Relaxed structures from a DFT study of GeH4 adsorbed on aminated monoclinic HfO2(001), with 3.8 bridging NH2 and 3.8 bridging OH per nm²

They can include metastable forms and reference structures, such as a clean host or a free molecule. Learned potentials proposed many of the starting structures, and made any amorphous part.

A slab (GeH28Hf32N8O64), relaxed in r2SCAN+rVV10 with the first 40 atoms held:
133
Lattice="10.179 0 0 0 10.3684 0 0 0 29" pbc="T T F"
H 4.284 1.05 5.001
H 9.373 1.047 5
H 4.287 6.232 5
H 9.374 6.232 5.001
H 3.098 2.048 5.49
H 8.188 2.046 5.488
H 3.101 7.231 5.486
H 8.187 7.23 5.488
N 3.767 1.36 5.815
N 8.857 1.359 5.814
N 3.769 6.543 5.813
N 8.856 6.543 5.814
O 4.429 3.962 6.258
O 9.518 3.962 6.258
O 4.428 9.146 6.258
O 9.518 9.146 6.258
H 0.518 0.019 6.366
H 5.608 0.019 6.365
H 0.519 5.203 6.365
H 5.607 5.203 6.369
O 1.145 0.739 6.639
O 6.234 0.739 6.64
O 1.146 5.925 6.638
O 6.234 5.923 6.642
Hf 2.993 4.974 7.156
Hf 8.082 4.974 7.157
Hf 2.992 10.159 7.157
Hf 8.082 10.158 7.157
Hf 5.071 2.413 7.383
Hf 10.161 2.412 7.382
Hf 5.071 7.597 7.383
Hf 10.16 7.596 7.383
O 1.775 3.385 7.637
O 6.864 3.384 7.637
O 1.775 8.568 7.637
O 6.864 8.569 7.637
O 3.574 1.24 8.471
O 8.664 1.239 8.471
O 3.574 6.424 8.47
O 8.663 6.423 8.471
O 4.038 3.897 8.774
O 9.128 3.897 8.774
O 4.037 9.082 8.775
O 9.129 9.081 8.774
O 0.783 1.689 9.327
O 5.871 1.69 9.328
O 0.782 6.873 9.327
O 5.871 6.875 9.329
Hf 2.464 2.776 9.657
Hf 7.554 2.775 9.656
Hf 2.463 7.96 9.657
Hf 7.554 7.96 9.657
Hf 4.698 0.223 10.11
Hf 9.789 0.222 10.111
Hf 4.697 5.407 10.109
Hf 9.787 5.407 10.11
O 1.319 4.298 10.37
O 6.409 4.299 10.368
O 1.32 9.483 10.372
O 6.411 9.486 10.366
O 3.127 1.333 11.047
O 8.218 1.333 11.047
O 3.127 6.518 11.047
O 8.217 6.517 11.046
O 3.624 3.84 11.33
O 8.713 3.839 11.331
O 3.625 9.025 11.335
O 8.716 9.023 11.33
O 0.341 0.87 12.016
O 5.43 0.869 12.013
O 0.341 6.055 12.013
O 5.428 6.052 12.014
Hf 2.057 4.949 12.269
Hf 7.145 4.949 12.267
Hf 2.059 10.135 12.274
Hf 7.145 10.132 12.267
Hf 4.287 2.401 12.72
Hf 9.374 2.4 12.721
Hf 4.287 7.586 12.722
Hf 9.381 7.587 12.72
O 0.887 3.47 13.036
O 5.981 3.469 13.034
O 5.988 8.641 13.023
O 0.897 8.651 13.037
O 2.71 1.279 13.615
O 7.794 1.276 13.613
O 2.707 6.463 13.613
O 7.804 6.46 13.608
O 3.186 3.94 13.899
O 8.274 3.939 13.901
O 3.193 9.129 13.913
O 8.28 9.124 13.898
O 4.962 1.818 14.744
O 4.966 6.994 14.749
O 10.042 1.82 14.754
O 10.054 7.001 14.755
Hf 1.672 2.759 14.984
Hf 6.767 2.757 14.985
Hf 1.681 7.946 14.99
Hf 6.773 7.933 14.977
Hf 3.751 0.222 15.244
Hf 8.838 0.21 15.227
Hf 3.75 5.397 15.226
Hf 8.842 5.395 15.225
O 5.611 4.446 15.696
O 0.523 4.454 15.698
O 0.521 9.636 15.69
O 5.619 9.622 15.661
H 1.146 5.171 15.991
H 6.234 5.165 15.987
H 6.236 10.338 15.965
H 1.143 10.361 15.977
O 2.285 1.22 16.133
O 7.398 1.218 16.144
O 2.32 6.413 16.142
O 7.404 6.4 16.136
N 2.979 3.82 16.553
N 8.071 3.818 16.557
N 2.984 9.013 16.573
N 8.075 8.997 16.551
H 3.648 3.127 16.868
H 8.734 3.126 16.884
H 3.642 8.314 16.897
H 8.742 8.304 16.869
H 4.699 1.344 17.443
H 2.459 4.116 17.372
H 7.551 4.131 17.369
H 2.453 9.313 17.383
H 7.551 9.291 17.367
Ge 5.429 1.18 18.773
H 6.16 10.218 18.788
H 6.395 2.335 18.958
H 4.377 1.194 19.875

A slab (GeH28Hf32N8O64), relaxed in r2SCAN+rVV10 with the first 40 atoms held:
133
Lattice="10.179 0 0 0 10.3684 0 0 0 29" pbc="T T F"
H 4.284 1.05 5.001
H 9.373 1.047 5
H 4.287 6.232 5
H 9.374 6.232 5.001
H 3.098 2.048 5.49
H 8.188 2.046 5.488
H 3.101 7.231 5.486
H 8.187 7.23 5.488
N 3.767 1.36 5.815
N 8.857 1.359 5.814
N 3.769 6.543 5.813
N 8.856 6.543 5.814
O 4.429 3.962 6.258
O 9.518 3.962 6.258
O 4.428 9.146 6.258
O 9.518 9.146 6.258
H 0.518 0.019 6.366
H 5.608 0.019 6.365
H 0.519 5.203 6.365
H 5.607 5.203 6.369
O 1.145 0.739 6.639
O 6.234 0.739 6.64
O 1.146 5.925 6.638
O 6.234 5.923 6.642
Hf 2.993 4.974 7.156
Hf 8.082 4.974 7.157
Hf 2.992 10.159 7.157
Hf 8.082 10.158 7.157
Hf 5.071 2.413 7.383
Hf 10.161 2.412 7.382
Hf 5.071 7.597 7.383
Hf 10.16 7.596 7.383
O 1.775 3.385 7.637
O 6.864 3.384 7.637
O 1.775 8.568 7.637
O 6.864 8.569 7.637
O 3.574 1.24 8.471
O 8.664 1.239 8.471
O 3.574 6.424 8.47
O 8.663 6.423 8.471
O 4.038 3.897 8.774
O 9.128 3.897 8.774
O 4.039 9.082 8.774
O 9.127 9.081 8.776
O 0.783 1.69 9.327
O 5.872 1.689 9.328
O 0.782 6.873 9.327
O 5.871 6.875 9.328
Hf 2.464 2.776 9.656
Hf 7.553 2.776 9.657
Hf 2.464 7.96 9.656
Hf 7.552 7.961 9.658
Hf 4.699 0.223 10.111
Hf 9.787 0.223 10.11
Hf 4.697 5.407 10.11
Hf 9.786 5.407 10.11
O 1.319 4.298 10.369
O 6.409 4.299 10.37
O 1.321 9.485 10.367
O 6.41 9.484 10.372
O 3.128 1.333 11.048
O 8.217 1.333 11.048
O 3.128 6.517 11.045
O 8.216 6.518 11.047
O 3.623 3.839 11.331
O 8.713 3.84 11.331
O 3.626 9.024 11.33
O 8.714 9.025 11.335
O 0.341 0.87 12.013
O 5.43 0.87 12.017
O 0.338 6.053 12.013
O 5.43 6.055 12.013
Hf 2.055 4.949 12.267
Hf 7.146 4.949 12.269
Hf 2.056 10.132 12.268
Hf 7.149 10.136 12.274
Hf 4.284 2.401 12.721
Hf 9.377 2.401 12.721
Hf 4.291 7.588 12.72
Hf 9.376 7.586 12.723
O 0.891 3.47 13.035
O 5.977 3.47 13.035
O 0.898 8.642 13.024
O 5.986 8.651 13.036
O 2.704 1.277 13.613
O 7.799 1.28 13.615
O 2.714 6.461 13.609
O 7.797 6.463 13.613
O 3.185 3.939 13.901
O 8.275 3.94 13.9
O 3.19 9.124 13.898
O 8.282 9.129 13.913
O 10.051 1.818 14.745
O 10.055 6.994 14.749
O 4.953 1.821 14.754
O 4.964 7.002 14.755
Hf 1.677 2.757 14.985
Hf 6.762 2.76 14.984
Hf 1.683 7.934 14.978
Hf 6.77 7.946 14.99
Hf 3.749 0.211 15.227
Hf 8.84 0.222 15.244
Hf 3.753 5.395 15.225
Hf 8.839 5.397 15.226
O 0.521 4.446 15.697
O 5.613 4.455 15.697
O 0.529 9.623 15.664
O 5.611 9.637 15.69
H 1.144 5.165 15.989
H 6.235 5.173 15.99
H 1.147 10.339 15.967
H 6.233 10.362 15.977
O 2.309 1.219 16.144
O 7.375 1.221 16.133
O 2.314 6.401 16.137
O 7.409 6.414 16.142
N 2.983 3.819 16.557
N 8.067 3.821 16.555
N 2.985 8.998 16.552
N 8.073 9.014 16.574
H 3.646 3.126 16.882
H 8.735 3.128 16.871
H 3.653 8.305 16.869
H 8.73 8.314 16.898
H 9.785 1.34 17.447
H 2.464 4.13 17.37
H 7.547 4.119 17.372
H 2.46 9.291 17.367
H 7.542 9.314 17.384
Ge 0.337 1.196 18.778
H 1.082 10.242 18.806
H 1.293 2.363 18.949
H 9.466 1.213 19.882

A slab (GeH28Hf32N8O64), relaxed in r2SCAN+rVV10 with the first 40 atoms held:
133
Lattice="10.179 0 0 0 10.3684 0 0 0 29" pbc="T T F"
H 4.284 1.05 5.001
H 9.373 1.047 5
H 4.287 6.232 5
H 9.374 6.232 5.001
H 3.098 2.048 5.49
H 8.188 2.046 5.488
H 3.101 7.231 5.486
H 8.187 7.23 5.488
N 3.767 1.36 5.815
N 8.857 1.359 5.814
N 3.769 6.543 5.813
N 8.856 6.543 5.814
O 4.429 3.962 6.258
O 9.518 3.962 6.258
O 4.428 9.146 6.258
O 9.518 9.146 6.258
H 0.518 0.019 6.366
H 5.608 0.019 6.365
H 0.519 5.203 6.365
H 5.607 5.203 6.369
O 1.145 0.739 6.639
O 6.234 0.739 6.64
O 1.146 5.925 6.638
O 6.234 5.923 6.642
Hf 2.993 4.974 7.156
Hf 8.082 4.974 7.157
Hf 2.992 10.159 7.157
Hf 8.082 10.158 7.157
Hf 5.071 2.413 7.383
Hf 10.161 2.412 7.382
Hf 5.071 7.597 7.383
Hf 10.16 7.596 7.383
O 1.775 3.385 7.637
O 6.864 3.384 7.637
O 1.775 8.568 7.637
O 6.864 8.569 7.637
O 3.574 1.24 8.471
O 8.664 1.239 8.471
O 3.574 6.424 8.47
O 8.663 6.423 8.471
O 4.038 3.897 8.774
O 9.128 3.897 8.774
O 4.039 9.082 8.774
O 9.127 9.081 8.776
O 0.783 1.69 9.327
O 5.872 1.689 9.328
O 0.782 6.873 9.327
O 5.871 6.875 9.328
Hf 2.464 2.776 9.656
Hf 7.553 2.776 9.657
Hf 2.464 7.96 9.656
Hf 7.552 7.961 9.658
Hf 4.699 0.222 10.111
Hf 9.787 0.223 10.11
Hf 4.697 5.407 10.11
Hf 9.786 5.407 10.11
O 1.319 4.298 10.369
O 6.408 4.298 10.37
O 1.321 9.485 10.367
O 6.41 9.483 10.373
O 3.128 1.333 11.047
O 8.217 1.333 11.048
O 3.128 6.517 11.045
O 8.216 6.518 11.047
O 3.623 3.839 11.331
O 8.713 3.84 11.331
O 3.626 9.023 11.33
O 8.714 9.025 11.335
O 0.341 0.87 12.012
O 5.43 0.87 12.017
O 0.339 6.053 12.013
O 5.431 6.055 12.013
Hf 2.055 4.949 12.267
Hf 7.146 4.949 12.269
Hf 2.056 10.132 12.267
Hf 7.149 10.135 12.274
Hf 4.284 2.401 12.721
Hf 9.377 2.401 12.721
Hf 4.291 7.588 12.72
Hf 9.376 7.586 12.723
O 0.891 3.47 13.035
O 5.977 3.47 13.035
O 0.898 8.642 13.024
O 5.986 8.651 13.037
O 2.705 1.277 13.613
O 7.799 1.28 13.615
O 2.714 6.461 13.609
O 7.797 6.463 13.613
O 3.185 3.939 13.901
O 8.275 3.94 13.9
O 3.19 9.124 13.898
O 8.282 9.129 13.913
O 10.051 1.818 14.744
O 10.055 6.994 14.749
O 4.953 1.82 14.754
O 4.964 7.002 14.755
Hf 1.678 2.757 14.985
Hf 6.762 2.76 14.984
Hf 1.683 7.933 14.978
Hf 6.77 7.946 14.99
Hf 3.749 0.21 15.227
Hf 8.84 0.222 15.244
Hf 3.753 5.395 15.225
Hf 8.839 5.397 15.227
O 0.521 4.446 15.698
O 5.613 4.455 15.697
O 0.529 9.623 15.664
O 5.611 9.637 15.69
H 1.144 5.165 15.989
H 6.235 5.172 15.99
H 1.147 10.339 15.966
H 6.233 10.362 15.978
O 2.309 1.219 16.144
O 7.375 1.221 16.133
O 2.315 6.401 16.137
O 7.409 6.413 16.142
N 2.982 3.818 16.557
N 8.067 3.821 16.555
N 2.985 8.998 16.552
N 8.073 9.013 16.574
H 3.647 3.125 16.882
H 8.734 3.127 16.872
H 3.652 8.305 16.87
H 8.731 8.314 16.899
H 9.787 1.343 17.447
H 2.464 4.128 17.37
H 7.546 4.119 17.372
H 2.461 9.292 17.367
H 7.542 9.314 17.383
Ge 0.333 1.182 18.779
H 1.065 10.22 18.801
H 1.301 2.338 18.961
H 9.459 1.204 19.88

A slab (GeH28Hf32N8O64), relaxed in r2SCAN+rVV10 with the first 40 atoms held:
133
Lattice="10.179 0 0 0 10.3684 0 0 0 29" pbc="T T F"
H 4.284 1.05 5.001
H 9.373 1.047 5
H 4.287 6.232 5
H 9.374 6.232 5.001
H 3.098 2.048 5.49
H 8.188 2.046 5.488
H 3.101 7.231 5.486
H 8.187 7.23 5.488
N 3.767 1.36 5.815
N 8.857 1.359 5.814
N 3.769 6.543 5.813
N 8.856 6.543 5.814
O 4.429 3.962 6.258
O 9.518 3.962 6.258
O 4.428 9.146 6.258
O 9.518 9.146 6.258
H 0.518 0.019 6.366
H 5.608 0.019 6.365
H 0.519 5.203 6.365
H 5.607 5.203 6.369
O 1.145 0.739 6.639
O 6.234 0.739 6.64
O 1.146 5.925 6.638
O 6.234 5.923 6.642
Hf 2.993 4.974 7.156
Hf 8.082 4.974 7.157
Hf 2.992 10.159 7.157
Hf 8.082 10.158 7.157
Hf 5.071 2.413 7.383
Hf 10.161 2.412 7.382
Hf 5.071 7.597 7.383
Hf 10.16 7.596 7.383
O 1.775 3.385 7.637
O 6.864 3.384 7.637
O 1.775 8.568 7.637
O 6.864 8.569 7.637
O 3.574 1.24 8.471
O 8.664 1.239 8.471
O 3.574 6.424 8.47
O 8.663 6.423 8.471
O 4.038 3.897 8.774
O 9.128 3.897 8.774
O 4.039 9.082 8.774
O 9.127 9.081 8.776
O 0.783 1.69 9.327
O 5.872 1.689 9.328
O 0.782 6.873 9.327
O 5.871 6.875 9.328
Hf 2.464 2.776 9.656
Hf 7.553 2.776 9.657
Hf 2.464 7.96 9.656
Hf 7.552 7.961 9.658
Hf 4.699 0.223 10.111
Hf 9.787 0.223 10.11
Hf 4.697 5.407 10.11
Hf 9.786 5.407 10.11
O 1.319 4.298 10.369
O 6.408 4.298 10.37
O 1.321 9.485 10.367
O 6.41 9.483 10.372
O 3.128 1.333 11.048
O 8.217 1.333 11.048
O 3.128 6.517 11.046
O 8.216 6.518 11.047
O 3.623 3.839 11.331
O 8.713 3.84 11.331
O 3.626 9.023 11.33
O 8.714 9.025 11.335
O 0.341 0.87 12.013
O 5.43 0.87 12.017
O 0.338 6.053 12.013
O 5.43 6.055 12.013
Hf 2.055 4.949 12.267
Hf 7.146 4.949 12.269
Hf 2.056 10.132 12.268
Hf 7.149 10.136 12.274
Hf 4.284 2.401 12.721
Hf 9.376 2.401 12.721
Hf 4.291 7.587 12.72
Hf 9.376 7.586 12.723
O 0.891 3.47 13.036
O 5.977 3.47 13.035
O 0.898 8.642 13.024
O 5.987 8.651 13.036
O 2.704 1.276 13.613
O 7.799 1.28 13.615
O 2.714 6.461 13.609
O 7.797 6.463 13.613
O 3.185 3.939 13.901
O 8.275 3.941 13.9
O 3.19 9.124 13.898
O 8.282 9.129 13.913
O 10.051 1.818 14.744
O 10.055 6.994 14.749
O 4.952 1.821 14.754
O 4.964 7.002 14.755
Hf 1.677 2.757 14.985
Hf 6.762 2.76 14.984
Hf 1.683 7.933 14.978
Hf 6.77 7.946 14.99
Hf 3.749 0.21 15.227
Hf 8.84 0.222 15.245
Hf 3.753 5.395 15.225
Hf 8.839 5.397 15.227
O 0.521 4.446 15.698
O 5.613 4.455 15.697
O 0.529 9.623 15.663
O 5.611 9.637 15.69
H 1.144 5.164 15.989
H 6.235 5.172 15.99
H 1.147 10.339 15.966
H 6.233 10.362 15.977
O 2.308 1.218 16.144
O 7.374 1.221 16.133
O 2.315 6.401 16.137
O 7.409 6.414 16.142
N 2.982 3.818 16.557
N 8.067 3.821 16.555
N 2.986 8.998 16.552
N 8.073 9.014 16.574
H 3.647 3.125 16.881
H 8.735 3.128 16.872
H 3.653 8.305 16.87
H 8.73 8.314 16.899
H 9.782 1.344 17.44
H 2.464 4.128 17.37
H 7.546 4.119 17.372
H 2.462 9.291 17.368
H 7.542 9.313 17.384
Ge 0.323 1.179 18.775
H 1.05 10.215 18.795
H 1.292 2.332 18.962
H 9.444 1.2 19.871
